formula & space group & method & remark & result \\
\hline
AsCo$_2$SbSe$_2$ & P2$_1$ & r2SCAN+rVV10 & doubtful & hole mass (harmonic mean over directions) 0.438 m_e \\
MgPSbSi & Cc & DFT-r2SCAN & doubtful & hole mass (harmonic mean over directions) 0.289 m_e \\
CdGaAsS & R3m & DFT-PBEsol & - & hole mass (harmonic mean over directions) 0.095 m_e; shear modulus (Hill average) 29.27 GPa; Young's modulus (Hill average) 76.47 GPa; elastic constant C11 109.1 GPa; elastic constant C12 43.34 GPa \\
F$_4$KTl$_3$ & Pm & DFT-r2SCAN & doubtful & hole mass (harmonic mean over directions) 1.826 m_e \\
Al$_6$Hf$_2$Ru$_3$Ti & Imm2 & DFT-PBEsol & doubtful: the gap is so narrow that the bands may be inverted & hole mass (harmonic mean over directions) 0.515 m_e \\
GaAlS3 & Cmc21 & HSE06+D3(BJ) & - & hole mass (harmonic mean over directions) 0.772 m_e; shear modulus (Hill average) 30.23 GPa; Young's modulus (Hill average) 76.21 GPa; Poisson's ratio (Hill average) 0.261 \\
GaInSe$_4$Zn & I$\bar{4}$ & N12 & - & hole mass (harmonic mean over directions) 0.291 m_e; shear modulus (Hill average) 22.32 GPa; Young's modulus (Hill average) 55.77 GPa; highest zone-centre vibration of the computed cell 256.4 cm⁻¹; energy of mixing from ZnIn2Se4 and ZnGa2Se4 in the I-42m structure -1.180 meV/atom; Poisson's ratio (Hill average) 0.250 \\
CaMg$_3$N$_6$P$_2$ & P1 & HLE17 & - & hole mass (harmonic mean over directions) 1.478 m_e \\
CaO$_6$PbW & P312 & DFT-PBEsol & doubtful & hole mass (harmonic mean over directions) 3.912 m_e \\
ordered YSc$_{0.5}$Al$_{0.5}$N$_2$ & Pmmm & DFT-r2SCAN & - & hole mass (harmonic mean over directions) 0.350 m_e \\
ordered Mg$_{0.25}$Hg$_{0.25}$Zn$_{0.5}$Te & P$\bar{4}$m2 & DFT-PBEsol & - & hole mass (harmonic mean over directions) 0.172 m_e; shear modulus (Hill average) 17.09 GPa; Young's modulus (Hill average) 45.41 GPa; elastic constant C11 71.84 GPa; elastic constant C12 23.05 GPa \\
KRb2F3 & I4/mmm & DFT (LDA) & doubtful: it relaxed to a cell whose proportions differ from the given one's by over 8% & hole mass (harmonic mean over directions) 4.192 m_e \\
ordered Na$_{0.5}$Li$_{1.5}$SrTe$_2$ & Cm & HLE17 & - & hole mass (harmonic mean over directions) 0.646 m_e \\
ordered Mg$_{0.5}$Cd$_{0.5}$SiSb$_2$ & I$\bar{4}$ & HLE16 & - & hole mass (harmonic mean over directions) 0.137 m_e \\
RbKSe & F-43m & DFT-PBEsol & doubtful & hole mass (harmonic mean over directions) 2.538 m_e \\
Hg2SiSe4 & I-4 & PBEsol+D3(BJ) & - & hole mass (harmonic mean over directions) 0.761 m_e \\
ordered TiPtGe$_{0.5}$Si$_{0.5}$ & R3m & optB88-vdW & - & hole mass (harmonic mean over directions) 0.734 m_e \\
InSSb$_3$Se$_5$ & Cm & rVV10 & doubtful: the gap is so narrow that the bands may be inverted & hole mass (harmonic mean over directions) 0.217 m_e \\
Zn2SnTe4 & P-42m & HISS+SOC & - & hole mass (harmonic mean over directions) 0.203 m_e \\
AlAsPY & R3m & MS1 & - & hole mass (harmonic mean over directions) 0.389 m_e \\
AsCa$_2$CdSb & Cmc2$_1$ & DFT-r2SCAN & - & hole mass (harmonic mean over directions) 0.422 m_e \\
AgAlO$_4$Si & I$\bar{4}$ & SG4 & doubtful & hole mass (harmonic mean over directions) 2.894 m_e \\
NaGaGe & P63/mmc & DFT-r2SCAN & - & hole mass (harmonic mean over directions) 0.103 m_e \\
LiInP & P-3m1 & DFT-r2SCAN & - & hole mass (harmonic mean over directions) 0.224 m_e \\